a C dangling bond with three Si neighbors and an added F atom near the polar 4H-SiC/SiO2 interface in model 3 (interface 2 (SiO2 on the carbon face, (000-1), of 4H-SiC), 0.9 Å into the 4H-SiC) was studied in DFT-r2SCAN (remark: one site in one model; the site was built around H, so may be tight; a lower structure may be missing; not checked against measurements), where its energy change on passivation with the atomic chemical potential set by F2 molecules and the Fermi level at the center of the 4H-SiC bandgap (negative if energy is released) equals -3.24 eV and its passivation reaction energy (negative if exothermic) from HF, releasing 1/2 H2 (Fermi level at mid-gap of 4H-SiC) equals -0.42 eV.
loss of one F atom from adsorbed MoF3 to the surface, forming MoF2* and F*, on Si-terminated MoSi2(112) in the tetragonal phase was studied in rev-vdW-DF2 (remark: further bonds break past the saddle), where its stretched Mo-F bond length in the TS geometry (bond breaking) equals 2.65 Å, its ν_imag of the transition state (magnitude, slab frozen) equals 133 cm^-1, its net Bader charge on the adsorbate in the activated complex equals -1.31 e and its zero-point energy correction to the forward activation energy equals -0.02 eV.
Within r2SCAN-D4/SMD//B3LYP-D4 with no outer waters, the aqueous conversion of [Cu(C2H6O7P2)(H2O)]⁻ (distorted T-shaped, singlet, ligand bound by 2 phosphoryl O, protonated at alcohol O and phosphoryl O ×2) to [Cu(C2H6O7P2)(H2O)2]⁻ (tetrahedral, singlet, ligand bound by 2 phosphoryl O, protonated at alcohol O and phosphoryl O ×2) (balanced by liquid water; ligand, in any protonation state: 1-hydroxyethane-1,1-diphosphonate) (remark: not checked against measurements) is found to have a standard-state Gibbs free energy change (25 °C) of 3.8 kJ/mol.
Co(CO)3(NO) adsorbed on bare Cu(111) (coverage 1.14 per nm², intact) was studied in vdW-DF2 (remark: the same calculation in r2SCAN+rVV10 missed its lab check), where its adsorption energy E_ads (negative = exothermic) equals 0.25 eV.
Within PBEsol ΔSCF on r2SCAN+rVV10 geometries, an O atom (in C3NiO3; bonded to C; one of 3 alike) of reacted Ni(CO)4 (split into C3NiO3 (on Ni and Si) and CO (on Ni)) on bare NiSi(010), in the setting Pnma, whose b is the shortest axis (coverage 0.89 per nm²) (remark: not checked against measurements; the thin slab distorts; the surface is metastable, as it has a lower form; other products may be lower) is found to have a BE(O 1s) + Φ(adsorbate-free surface) − BE(O 1s, O bonded to C in Ni(CO)4 gas) of -2.72 eV.
Interstitial H atom at a coherent twin interface on the (111) plane of Al [Fm-3m, cubic] was studied in PBEsol on rescaled r2SCAN geometries (VASP) (remark: not checked against measurements), where its segregation energy at the lowest-energy site in the fault (negative = bound) equals -0.044 eV.
Within ωB97M-V/SMD//B3LYP-D4, the aqueous cleavage of the Si-Si bond of SiH(SiH3)2-SiH3 (a cluster model of silicon) by water (helped by NH3) (3 further explicit waters, etchant at 1 mol/L, associative path) (remark: this method missed its lab check) is found to have a Gibbs free energy of the product complex relative to the separated reactants at 25 °C of -28.3 kJ/mol.
CH2CCHCCH(a) → CHCCHCCH(a) + H(a) on the Mo(321) facet was studied in optB88-vdW//rev-vdW-DF2 (remark: the same calculation in rev-vdW-DF2 missed its lab check), where its intrinsic activation energy of the surface step, from the adsorbed reactant equals 0.49 eV and its saddle-point energy with respect to the gaseous reactant equals -5.20 eV.
Within DFT-r2SCAN, an O atom (bonded to 2 In and 1 Zn; 3.93 Å from the defect) at an O vacancy (charge +2; the missing O was bonded to 3 In; nearest metals In at 2.1 Å, In at 2.2 Å, In at 2.2 Å, Zn at 3.0 Å and In at 3.2 Å) in InGaZnO4 (amorphous) (remark: such values missed their lab check; a learned potential made the glass) is found to have a ¹⁷O C_Q of 2.76 MHz and a quadrupolar asymmetry parameter η_Q of 0.34.
Within B2GP-PLYP-D3(BJ)//ωB97X-D3(BJ), the gas-phase dissociative ionization e⁻ + Si(OtBu)3 → Si(OtBu)2 + OtBu⁺ (rearranged) + 2 e⁻ (remark: not checked against measurements) is found to have a thermochemical onset at 0 K of 8.87 eV.
Within LAK on r2SCAN geometries, a Zn atom (bonded to 4 O; 1.94 Å from the defect) at an O vacancy (charge +2; the missing O was bonded to 2 In, 1 Ga and 1 Zn; nearest metals Zn at 1.9 Å, In at 2.3 Å, In at 2.5 Å, Ga at 2.5 Å and Ga at 3.6 Å) in amorphous In-Ga-Zn-O (In:Ga:Zn = 10:1:1) (remark: such values missed their lab check; a learned potential made the glass) is found to have a ⁶⁷Zn quadrupolar coupling constant C_Q of 26.9 MHz.
Within rev-vdW-DF2 with HSE06 band edges, Pt on Si's site in 4H-SiC [P63mc] (on the 2b site with 4 C neighbours at a mean 1.89 Å, with the pure elements as reservoirs) (remark: not checked against measurements) is found to have a formation energy for E_F in the middle of the band gap of 5.27 eV and a q minimizing the formation energy E_f(q) at E_F = E_g/2 above the VBM of 0.00 e.
Within transition-state theory on RPBE//r2SCAN+rVV10, the reaction O-SiH2(NHtBu)* → O-SiH2(NH2)* + Me2C=CH2 (alkene elimination; following O-H* + SiH2(NHtBu)2 → O-SiH2(NHtBu)* + tBuNH2; the grafted Si is bonded to one O of the surface) on alpha-cristobalite SiO2 (101) surface, single silanol coverage 4.9 /nm² (slab model with a 1.63 nm² lateral cell) (remark: not checked against measurements) is found to have a lg(k/s⁻¹) at 100 °C of -10.0, a lg(k/s⁻¹) at 200 °C of -5.1, a lg(k/s⁻¹) at 300 °C of -1.9 and a lg(k/s⁻¹) at 400 °C of 0.4.
Within transition-state theory on rev-vdW-DF2//r2SCAN+rVV10 (no better than guessing on published processes), the initial uptake of isopropoxodimethylaluminium with no inhibitor on bare Cu(111) as against amorphous SiO2 with 4.1 × 10¹⁴ OH/cm² (gas-phase precursor at a pressure of 10 Pa) (remark: this method missed its lab check on sticking probabilities; first steps on ideal surfaces, not a film's selectivity; one patch of a glass that a learned potential made; the limits are for a further step that takes 1 s or no time; the reference surface relaxed to a lower form; the slab has a lower form; this approach missed its lab check on selectivity; uptake on Cu(111) may be too high; uptake on SiO2 may be too high) is found to have a lower bound on the uptake rate on Cu(111) relative to that on SiO2 at 250 °C, as log10 of -1.3, a lower bound on the uptake rate on Cu(111) relative to that on SiO2 at 350 °C, as log10 of -1.9, an upper bound for the uptake rate on Cu(111) relative to that on SiO2, as log10, at 250 °C of -0.1 and an upper bound for the uptake rate on Cu(111) relative to that on SiO2, as log10, at 350 °C of -0.4.
An In atom (bonded to 5 O; 3.92 Å from the defect) at an O vacancy holding one H (charge +1; as H on metal; the missing O was bonded to 3 In; nearest metals In at 2.1 Å, In at 2.1 Å, In at 2.6 Å, In at 3.3 Å and Zn at 3.5 Å) in amorphous In-Ga-Zn-O (In:Ga:Zn = 2:1:2) was studied in HSE06 on r2SCAN geometries (remark: such values missed their lab check, which had only other elements; a learned potential made the glass), where its ¹¹⁵In NQCC (C_Q) equals -281 MHz.
H atom loss from gaseous CoH(CO)3 to form Co(CO)3 was studied in PBE0-D3(BJ)//ωB97X-D3(BJ) (remark: not checked against measurements; the double hybrid and the other functionals disagree), where its ΔE_diss(0 K) equals 2.15 eV.